Simulation summary

crystal & symmetry & case & theory & remark & result \\
\hline
a-InGaZnO (In:Ga:Zn = 3:1:1) & - & O atom (bonded to 1 In, 1 Ga and 1 Zn; 3.04 Å from the defect) at an O vacancy holding one H (charge +1; as H on metal; the missing O was bonded to 2 In and 2 Zn; nearest metals Zn at 1.8 Å, In at 2.2 Å, Zn at 2.6 Å, In at 3.1 Å and Ga at 3.1 Å) & DFT (r2SCAN) & such values missed their lab check; a learned potential made the glass & C_Q(¹⁷O) 5.10 MHz; quadrupolar asymmetry 0.37 \\
gaseous W(NtBu)(NMe2)⁻ & - & triplet, anion of: (tert-butylimido)(dimethylamido)tungsten & B2GP-PLYP-D3(BJ)//ωB97X-D3(BJ) & the singlet is spin-contaminated, so the true gap is probably about twice this; a ground state's spin is unsure & singlet–triplet electronic energy gap (ES − ET) 0.25 eV \\
amorphous Ga2O3 (a-Ga2O3) & - & Ga atom (bonded to 4 O; 3.24 Å from the defect) at interstitial H (charge -1; as H on metal; nearest metals Ga at 1.5 Å, Ga at 2.9 Å, Ga at 2.9 Å, Ga at 3.0 Å and Ga at 3.0 Å) & DFT (r2SCAN) & not checked against measurements; a learned potential made the glass; usually not the lowest form at this charge; includes a lasting rearrangement of the glass; without the cell's charged background, about 0.2 eV higher per unit of positive charge; with the core hole its sign may differ & initial-state gallium 1s core-electron binding energy minus its mean value in the film without defects 0.20 eV; initial-state Ga 1s core-level binding energy shift relative to the same atom in the defect-free structure 0.18 eV \\
monoclinic HfO2 & P2_1/c & oxygen divacancy (Va_{O}–Va_{O}), most stable geometry for each charge state & DFT (r2SCAN) & the supercell may bias an open shell's anisotropy; not checked against measurements & sensitivity of the defect formation energy to biaxial tensile strain in the (001) plane, charge state +1, electron chemical potential at the VBM 36 meV/%; ∂E_form/∂ε for [100] uniaxial loading with free lateral relaxation, tensile strain positive, charge +1, Fermi energy at the VBM 33 meV/% \\
CH3C(O)CHC(CH2)O(ads) → CH3C(O)CHC(CH)O(ads) + H(ads) on Si-terminated CoSi2(111) & - & - & r2SCAN+rVV10//rev-vdW-DF2 & the same calculation in rev-vdW-DF2 missed its lab check; the surface itself rearranges & forward barrier Ea,fwd, referenced to the adsorbed reactant 0.92 eV \\
reaction Ru(Me-amd)2(CO)2* → Ru(Me-amd)(CO)2* + Me-amd* on Ru(0001) precovered with 5.0 H per nm² & - & 1.59 nm² cell, Me-amd: N,N'-dimethylacetamidinate & r2SCAN+rVV10//rev-vdW-DF2 & the same calculation in rev-vdW-DF2 missed its lab check on clean surfaces' barriers; the search may have missed a lower arrangement of the layer; DFT didn't follow the whole path & forward barrier Ea,fwd, referenced to the adsorbed reactant 0.24 eV; apparent activation energy relative to the gas-phase reactant -4.04 eV \\
Si(100)-(2×1), with one H on each dimer atom & - & C atom (in C4H9O; bonded to 2 H, O and C) of reacted butanal (turned into C4H9O (with H from the slab, on Si)), coverage 0.85 per nm² & PBEsol ΔSCF on r2SCAN+rVV10 geometries & not checked against measurements; other products may be lower & core-level C 1s binding-energy shift (relative to C bonded to H, O and C in gaseous butanal) -2.93 eV \\
cubic BAs & - & Ru substitutional on B (Ru_{B}) & DD-RSH-CAM & - & maximum stable charge state, q_max 1 e; lowest stable charge state -1 e \\
gas-phase reaction InMe2(NEt2) → InMe2(NHEt) + C2H4 & - & - & PBE0-D3(BJ) & - & size of the imaginary frequency along the reaction coordinate at the transition state 1224 cm⁻¹; C···H separation in the TS structure for the bond undergoing scission 1.633 angstrom; N···C separation in the TS structure for the bond undergoing scission 1.523 angstrom; length of the incipient N-H bond at the first-order saddle point 1.180 angstrom \\
Ti at the Σ5 (310)[001] symmetric tilt grain boundary in fcc Rh & - & substituting for Rh, 4.38 solute atoms per nm² & LAK + Landauer transport & the same calculation in r2SCAN missed its lab check on pure metals' clean boundaries; may not be converged & segregation-induced change in GB specific resistance 0.146 fΩ m²; resistance–area product (RA) 0.649 fΩ m²; mean probability of electron backscattering at the interface 60.7 %; G/A (Landauer) 0.9359 ×10¹⁵ S/m² \\
clean W(110) surface & - & surface W atom (bonded to 10 W, and to 3 O of the adsorbate; 0.1 Å below the adsorbate-free surface's top heavy atom) beside intact adsorbed RuO4, adsorption density 0.88 nm⁻² & RPBE ΔSCF on r2SCAN+rVV10 geometries & its lab check passed, but had no case like this; partly dissociated, with a bond stretched by over 18%; at best metastable, as a reacted form is lower & W 4f7/2 core-electron binding energy (CEBE) from EF on a scale anchored to one measured line 31.68 eV; W 4f7/2 CLS relative to the substrate component 0.28 eV \\
H-doped InGaZnO4 (R3m, 2.78% of O sites substituted, 1.4×10²¹ cm⁻³) & - & crystal with Ga and Zn in separate layers, periodic array of neutral dopants, site beside 1 Ga and 3 Zn, at the undoped r2SCAN lattice, site symmetry m & DFT (r2SCAN) & not checked against measurements; the cell's shape limits the site symmetry & avg. NN bond length at the H atom 2.090 angstrom; shortest bond length around H 1.889 angstrom; maximum nearest-neighbour distance of H 2.674 angstrom; deviation of the hydrogen position from the ideal site 0.38 angstrom; average first-shell distance around the replaced atom in the undoped lattice 1.988 angstrom \\
amorphous Al2O3 with 7.2 OH per nm², carrying the product of O-H* + MoOCl4 → O-MoOCl3* + HCl & - & reaction MoOCl3* + H2 → MoHOCl2* + HCl, 1.11 nm² cell, gas at 10 Pa & transition-state theory on r2SCAN+rVV10 & not checked against measurements; one patch of a glass that a learned potential made; the slab has a lower form & 250 °C desorption rate constant of the gaseous product, as log10(k/s⁻¹) 12.2; lg of the reactive collision probability at the surface at 250 °C -12.2 \\
a-InGaZnO (In:Ga:Zn = 2:1:2) & - & Ga atom (neighbours O at 1.91, 1.93, 2.03 and 2.04 Å; H at 1.75 Å; nearest metal In at 2.95 Å; 1.58 Å from the defect) at an O vacancy holding one H (charge 0; as H on metal; the missing O was bonded to 2 In and 1 Ga; nearest metals Ga at 1.6 Å, In at 1.8 Å, In at 3.2 Å, Ga at 3.2 Å and Zn at 3.5 Å) & LAK on r2SCAN geometries & a learned potential made the glass; this form is never the stable one in HSE06 & s-orbital spin population in the atom's PAW sphere -0.005 electrons; p spin population ρp inside the atom's PAW sphere 0.005 electrons; net spin of d character in the atom's projector augmented-wave sphere 0.013 electrons \\
elementary step CHNH2* → NH2* + CH* on NiAl(110) with mixed Al/Ni termination & - & - & optB88-vdW//rev-vdW-DF2 & the same calculation in rev-vdW-DF2 missed its lab check & forward barrier Ea,fwd, referenced to the adsorbed reactant 0.92 eV \\
polar Pca2₁ phase of Hf0.5Zr0.5O2 with 12.5 cat.% Sc and compensating vacancies on 3.12% of O sites & - & (001) film, 0% epitaxial strain, one Hf14Zr14Sc4O62 SQS supercell & DFT (r2SCAN) & not checked against measurements & unit-cell parameter a 5.235 angstrom; b-axis lattice parameter 5.054 angstrom; lattice constant c 5.096 angstrom \\